With r2SCAN+rVV10, we obtain for the band of the Ga-O stretch of OH bonded to Ga (the higher in wavenumber of 2 such; one mode per cell) at the reacting site before the step O-H* + O-AlMe2* → (O)2AlMe* + CH4 (earlier: AlMe3 monomer binds at O-H and loses Me as CH4) on a-InGaZnO$_4$ terminated by OH at an areal density of 6.9 nm⁻² (cell covering 1.2 square nanometres) (remark: one small patch, and a learned potential made the glass; noisy force constants) a Cartesian force constant of the bonded pair projected onto the bond axis of 19.5 eV/Å² and a contribution of the assigned motion to the band of 77 %.

Calculations on the band of the Ir-C stretch of CH2 bonded to C and Ir (2 modes per cell) at the reacting site after the step ZnEt* → Zn* + Et* (earlier: ZnEt2 dissociates at its bond to Et) on pristine Ir(111) (cell covering 1.0 square nanometres) with r2SCAN+rVV10 (remark: noisy force constants; the product may have lower forms) yield a Cartesian force constant of the bonded pair projected onto the bond axis of 6.3 eV/Å².